[PET-OMat-S (machine-learned potential)] Ag₂Ni₅ in I4/mmm, no. 139: mean atomic volume = 12.7 Å3/atom
[WC] PdPt2AsTe in P21/m: calculated band-gap energy = 0.00 eV
[DFT-PBEsol] Sc₆PAs₅ in C2/m, no. 12: E_f = -1.43 eV per atom
[DFT (r2SCAN)] InGa₄P₂As₃ in Imm2, no. 44: average electron effective mass = 0.07 m_0
[DFT (r2SCAN)] Mg₂Zn₃O₅ in Imm2, no. 44, -4.5% biaxial strain parallel to (001): E_strained − E_unstrained = 18.50 meV/atom, mean in-plane normal stress in the tension-positive convention = -5.802 GPa
[DFT-PBEsol] hexagonal Gd₂O₂S, +0.75% biaxial strain parallel to (112̄0): ε⊥ (normal to the (112̄0) plane) = -0.621 %
[HSE06+D3] NOBrF₄ in I4cm, no. 108, at p = 1 GPa: calculated smallest direct gap = 3.100 eV
[rVV10] CTe₂ in Pbcn, no. 60, at p = 1 GPa: mean atomic volume = 31.0 Å3/atom